Calculated properties

[PBE+D3] InGaS2 [P-3m1], sheet, 2 layers: electron affinity χ = 4.36 eV
[HSE06@PBE] ZrSSe [P3m1], sheet, 5 layers (remark: doubtful: the k-mesh, or the interpolation on it, may be too coarse): electron affinity χ = 4.79 eV
[HSE06] BiSbSeTe2 [P2/m], nanosheet, N = 2 layers: electron affinity χ = 4.37 eV
[rVV10] WMoO6 [Pmc21], sheet, 2 layers (remark: doubtful): electron affinity χ = 6.98 eV
[PBEsol] Cs2PtCl3I3 [R3m], (11-20) surface, 12.1 Å film: electron affinity χ = 4.63 eV
[HSE06] BiSb(11-20) slab [R3m], 6.6 Å slab (remark: doubtful: the step to a band edge, which was taken from another method's bands, may not hold here): electron affinity χ = 4.21 eV
[PBEsol] SnS2, neutral S vacancy in a sheet, 36-atom cell: electron affinity χ = 5.17 eV
[PBE] Mg3H2Cl4 [I4/mmm], (100) surface, 14.6 Å film: electron affinity χ = 3.37 eV